compound & space group & case & theory & result \\
\hline
Y₂Au₂Si₃ & P2₁/m, monoclinic & neutral silicon monovacancy (VSi) (3-fold site), 28-atom cell & HSE06 & density of states within about 0.4 eV of the Fermi energy 0.250 states/eV per atom \\
MgRuIn₂ & Cmcm, orthorhombic & silver dopant on a ruthenium site (AgRu), 1 in 6 & r2SCAN+rVV10 & ΔE_sub 0.02 eV \\
Ba₂IrAgC & P4/mmm, tetragonal & neutral iridium monovacancy (VIr), 30-atom cell, from the pure elements & PBEsol & energy of formation 3.13 eV \\
CaPd₂SiP & I4mm, tetragonal & neutral silicon monovacancy (VSi), 25-atom cell & TM & density of states within about 0.4 eV of the Fermi energy 0.441 states/eV per atom \\
SrAuAg & Pnma, orthorhombic & - & PET-OMat-S (machine-learned potential) & shear modulus (VRH average) 15.05 GPa; VRH-averaged elastic modulus E 40.75 GPa; Poisson's ratio (Hill) 0.354; isotropic aggregate VP 2.807 km/s; transverse acoustic velocity vT in polycrystalline form 1.335 km/s; ΘD (elastic) 151.5 K \\
HfTiPd₂Ge₄ & P4mm, tetragonal & - & vdW-DF & density of states within about 0.4 eV of the Fermi energy 0.578 states/eV per atom \\
SrCa2PbTe4 & P2/m & neutral H interstitial, 32-atom cell & r²SCAN & theoretical largest Eg near the Fermi energy 0.817 eV; theoretical energy separation between the highest filled and lowest empty states 0.685 eV \\
TiPt2Al & P4/mmm & (110) surface, 8.0 Å film & MS-B86bl & density of states within about 0.2 eV of the Fermi energy 0.752 states/eV per atom \\